Calculated properties

With r²SCAN on r²SCAN+rVV10 geometries, we obtain for a free-standing HfO2 slab (parent phase: polar orthorhombic Pca21, orientation: (101), cation layers: 8) (P ∥ c, 5 H2O(ads) per face, 36 Å² cell) (remark: not checked against measurements; it may have no barrier to the lower form; some molecules are loosely bound and turn easily; sensitive to the arrangement of H; only metastable) a vacuum level at the polarization's positive face minus that at its negative face of -3.03 eV. Calculations on the reaction hexyne → C6H9* + H* (by C-H scission, with the H going to the surface's N; hexyne = 3-hexyne) on clean (100) surface of TiN (10 Pa gas pressure, 1.16 nm² cell) with transition-state theory on optB88-vdW//r²SCAN+rVV10 (remark: r2SCAN+rVV10 missed its lab check on sticking probabilities; with estimated vibrations) yield a log10 of the rate constant of the reaction from the adsorbed state in s⁻¹ (250 °C) of 2.0. Calculations on C at the Cu(111)/TiN(111) coincidence interface with N-terminated TiN (A = 0.66 nm² per solute, coincidence lattice of 4:3 surface meshes, azimuthal rotation 30°, TiN strained by -2.4% and -2.4%) with RPBE (remark: the same calculation in r2SCAN missed its lab check; an idealized interface, with no sites tried inside the TiN) yield a Rice-Wang change in the work of separation per solute atom (negative if embrittling) (solute on the Cu fracture surface) of 0.07 eV. Calculations on the metal atom (of those within 4 Å) whose 1s level changes most at an O vacancy (charge +2) in amorphous InGaZnO4 of low density (5.24 g/cm³) with r²SCAN ΔSCF (remark: not checked against measurements; a learned potential made the glass; without the cell's charged background, about 0.2 eV higher per unit of positive charge; some sites aren't minima in HSE06; most sites include a lasting rearrangement of the glass) yield a core-level Zn 2p binding-energy shift (relative to its element's mean in the defect-free film, mean over 20 sites where that is Zn) of 0.59 eV, a core-level Zn 2p binding-energy shift (relative to its element's mean in the defect-free film, lowest of 20 sites where that is Zn) of -0.73 eV, a core-level Zn 2p binding-energy shift (relative to its element's mean in the defect-free film, highest of 20 sites where that is Zn) of 1.28 eV, a core-level Zn 2p binding-energy shift (relative to its element's mean in the defect-free film, mean over the 11 sites where it's bonded to 3 O) of 0.80 eV and a core-level Zn 2p binding-energy shift (relative to its element's mean in the defect-free film, mean over the 9 sites where it's bonded to 4 O) of 0.33 eV. With DD-PBE0 on HSE06 geometries, we obtain for Ru on the In site (Ru_In) in bixbyite indium(III) oxide [Ia-3, #206] (charge +2, spin 3/2, on the In site with 6 O at a mean 2.18 Å, about S6 symmetry, nucleus: In with 6 O at 2.17 to 2.23 Å, 5.08 Å from the atom with the most spin, mean of 6 alike) a quadrupole coupling eQVzz/h of ¹¹⁵In of 157 MHz and a net spin on the atom (in its Voronoi cell) of 0.000 electrons. Calculations on interfacial S in the Rh(111)/Al2O3(0001) coincidence interface (alpha polymorph of Al2O3, Al-terminated) (Rh replaced by a solute atom 2.9 Å from the interface, coverage one solute per 0.75 nm², 3 and 1 surface cells matched, relative rotation 30°, Al2O3 strained -2.2% and -2.2%) with r2SCAN meta-GGA (remark: not checked against measurements; an idealized interface, with no sites tried inside the Al2O3; the cell's two interfaces act on each other across the thin layer; the host has moments that may be an artifact) yield a segregation energy from a substitutional site in bulk Rh (negative if bound) of -0.12 eV. With ωB97M-V/SMD//B3LYP-D4, we obtain for Si-Sn bond breaking by OH⁻(aq) in SiGeSn modeled as a SiF3-SnH3 cluster (with 3 extra explicit water molecules and 1 M etchant, via an associative route) (remark: this method missed its lab check; rough, as its top isn't a saddle) a gas-phase electronic part of the Gibbs energy barrier at 25 °C of -41.5 kJ/mol, a continuum solvation part of the Gibbs energy barrier at 25 °C of 21.0 kJ/mol, a zero-point part of the Gibbs energy barrier at 25 °C of 6.3 kJ/mol, a thermal enthalpy part of the Gibbs energy barrier at 25 °C of 2.7 kJ/mol and an entropic (-TΔS) part of the Gibbs energy barrier at 25 °C of 47.3 kJ/mol. Calculations on an O atom (bonded to 3 In and 1 Ga; 2.75 Å from the defect) at an O vacancy (charge +2; the missing O was bonded to 2 In and 2 Ga; nearest metals Ga at 2.2 Å, In at 2.6 Å, In at 2.7 Å, Ga at 2.7 Å and Ga at 3.4 Å) in amorphous In-Ga oxide (In:Ga = 2:1) with r2SCAN meta-GGA (remark: not checked against measurements; a learned potential made the glass; without the cell's charged background, about 0.2 eV higher per unit of positive charge; with the core hole its sign may differ) yield an initial-state O 1s binding-energy shift (relative to its element's mean in the defect-free film) of 0.35 eV and an initial-state O 1s binding-energy shift (relative to the same atom without the defect) of 0.29 eV.